Simulation summary

an isolated pair of neutral Cu and Sr atoms, lowest electronic state found, relative to the separate atoms; scalar-relativistic MP2 (remark: not checked against measurements); energy relative to the separated atoms at R = 0.8 Å: 312.8 eV; energy relative to the separated atoms at R = 0.9 Å: 185.6 eV; energy relative to the separated atoms at R = 1 Å: 114.6 eV; energy relative to the separated atoms at R = 1.5 Å: 12.23 eV; energy relative to the separated atoms at R = 1.6 Å: 7.857 eV; energy relative to the separated atoms at R = 1.8 Å: 3.139 eV
O + Hf system (two neutral atoms in free space), lowest electronic state found, relative to the separated-atom limit; scalar-relativistic ωB97M-V (remark: not checked against measurements; lacks spin-orbit coupling, which matters here); energy relative to the separated atoms at R = 0.8 Å: 142.3 eV; energy relative to the separated atoms at R = 0.9 Å: 79.61 eV; energy relative to the separated atoms at R = 1 Å: 44.06 eV; energy relative to the separated atoms at R = 1.1 Å: 22.53 eV; energy relative to the separated atoms at R = 1.2 Å: 9.346 eV; energy relative to the separated atoms at R = 1.3 Å: 1.178 eV
He + Ga system (two neutral atoms in free space), lowest electronic state found, relative to the separated-atom limit; scalar-relativistic CCSD(T) (remark: not checked against measurements); energy relative to the separated atoms at R = 0.7 Å: 52.61 eV; energy relative to the separated atoms at R = 0.8 Å: 32.54 eV; energy relative to the separated atoms at R = 0.9 Å: 20.42 eV; energy relative to the separated atoms at R = 1 Å: 13.08 eV; energy relative to the separated atoms at R = 1.1 Å: 8.596 eV; energy relative to the separated atoms at R = 1.2 Å: 5.806 eV
Tc + La system (two neutral atoms in free space), lowest electronic state found, relative to the separated-atom limit; scalar-relativistic ωB97M-V (remark: not checked against measurements); energy relative to the separated atoms at R = 1.4 Å: 32.81 eV; energy relative to the separated atoms at R = 1.5 Å: 17.66 eV; energy relative to the separated atoms at R = 1.6 Å: 8.233 eV; energy relative to the separated atoms at R = 1.8 Å: -0.738 eV; energy relative to the separated atoms at R = 2 Å: -3.149 eV
B + V system (two neutral atoms in free space), lowest electronic state found, relative to the separated-atom limit; scalar-relativistic LDA (remark: not checked against measurements); energy relative to the separated atoms at R = 0.1 Å: 8460.2 eV; energy relative to the separated atoms at R = 0.125 Å: 5939.3 eV; energy relative to the separated atoms at R = 0.15 Å: 4379.2 eV; energy relative to the separated atoms at R = 0.2 Å: 2581.1 eV; energy relative to the separated atoms at R = 0.25 Å: 1616.5 eV; energy relative to the separated atoms at R = 0.3 Å: 1061.3 eV
an isolated pair of neutral Rb and Ba atoms, lowest electronic state found, relative to the separate atoms; scalar-relativistic LDA (remark: not checked against measurements); energy relative to the separated atoms at R = 2.4 Å: 2.898 eV; energy relative to the separated atoms at R = 2.6 Å: 1.668 eV; energy relative to the separated atoms at R = 2.8 Å: 1.002 eV; energy relative to the separated atoms at R = 3 Å: 0.606 eV; energy relative to the separated atoms at R = 3.25 Å: 0.302 eV; energy relative to the separated atoms at R = 3.5 Å: 0.089 eV
homonuclear pair of neutral zinc atoms in isolation, lowest electronic state found, relative to the separated-atom limit; scalar-relativistic r2SCAN (remark: not checked against measurements); energy relative to the separated atoms at R = 2 Å: 1.364 eV; energy relative to the separated atoms at R = 2.2 Å: 0.538 eV; energy relative to the separated atoms at R = 2.4 Å: 0.167 eV; energy relative to the separated atoms at R = 2.6 Å: 0.008 eV; energy relative to the separated atoms at R = 2.8 Å: -0.050 eV
an isolated pair of neutral Zr and Ta atoms, lowest electronic state found, relative to the separate atoms; scalar-relativistic Hartree-Fock (remark: not checked against measurements; lacks spin-orbit coupling, which matters here); energy relative to the separated atoms at R = 1.8 Å: 5.001 eV; energy relative to the separated atoms at R = 2 Å: 1.974 eV
an isolated pair of neutral C and Tl atoms, lowest electronic state found, relative to the separate atoms; scalar-relativistic LDA (remark: not checked against measurements); energy relative to the separated atoms at R = 0.2 Å: 7670.5 eV; energy relative to the separated atoms at R = 0.25 Å: 4760.1 eV; energy relative to the separated atoms at R = 0.3 Å: 3120.2 eV; energy relative to the separated atoms at R = 0.35 Å: 2109.7 eV; energy relative to the separated atoms at R = 0.4 Å: 1475.7 eV; energy relative to the separated atoms at R = 0.45 Å: 1065.2 eV
Ar + Sb system (two neutral atoms in free space), lowest electronic state found, relative to the separated-atom limit; scalar-relativistic r2SCAN (remark: not checked against measurements); energy relative to the separated atoms at R = 0.6 Å: 976.6 eV; energy relative to the separated atoms at R = 0.7 Å: 581.7 eV; energy relative to the separated atoms at R = 0.8 Å: 362.1 eV; energy relative to the separated atoms at R = 0.9 Å: 237.5 eV; energy relative to the separated atoms at R = 1 Å: 161.1 eV; energy relative to the separated atoms at R = 1.1 Å: 111.4 eV
an isolated pair of neutral O and Ta atoms, lowest electronic state found, relative to the separate atoms; scalar-relativistic LDA (remark: not checked against measurements); energy relative to the separated atoms at R = 0.5 Å: 849.1 eV; energy relative to the separated atoms at R = 0.6 Å: 461.1 eV; energy relative to the separated atoms at R = 0.7 Å: 253.5 eV
an isolated pair of neutral Ti and Xe atoms, lowest electronic state found, relative to the separate atoms; scalar-relativistic MP2 (remark: not checked against measurements; less sure, as one determinant describes the pair poorly); energy relative to the separated atoms at R = 2 Å: 5.417 eV
Ru + Ir system (two neutral atoms in free space), lowest electronic state found, relative to the separated-atom limit; scalar-relativistic Hartree-Fock (remark: not checked against measurements; lacks spin-orbit coupling, which matters here); energy relative to the separated atoms at R = 1.8 Å: 6.478 eV; energy relative to the separated atoms at R = 2 Å: 2.505 eV
Al + Zn system (two neutral atoms in free space), lowest electronic state found, relative to the separated-atom limit; scalar-relativistic r2SCAN (remark: not checked against measurements); energy relative to the separated atoms at R = 1.8 Å: 2.426 eV; energy relative to the separated atoms at R = 2 Å: 0.689 eV; energy relative to the separated atoms at R = 2.2 Å: -0.117 eV; energy relative to the separated atoms at R = 2.4 Å: -0.432 eV
K + Ru system (two neutral atoms in free space), lowest electronic state found, relative to the separated-atom limit; scalar-relativistic r2SCAN (remark: not checked against measurements); energy relative to the separated atoms at R = 0.6 Å: 856.3 eV; energy relative to the separated atoms at R = 0.7 Å: 514.9 eV; energy relative to the separated atoms at R = 0.8 Å: 305.0 eV; energy relative to the separated atoms at R = 0.9 Å: 182.8 eV; energy relative to the separated atoms at R = 1 Å: 113.3 eV; energy relative to the separated atoms at R = 1.1 Å: 72.20 eV
Ca + Br system (two neutral atoms in free space), lowest electronic state found, relative to the separated-atom limit; scalar-relativistic LDA (remark: not checked against measurements); energy relative to the separated atoms at R = 0.25 Å: 7657.5 eV; energy relative to the separated atoms at R = 0.3 Å: 4987.7 eV; energy relative to the separated atoms at R = 0.35 Å: 3443.6 eV; energy relative to the separated atoms at R = 0.4 Å: 2472.2 eV; energy relative to the separated atoms at R = 0.45 Å: 1755.1 eV; energy relative to the separated atoms at R = 0.5 Å: 1264.4 eV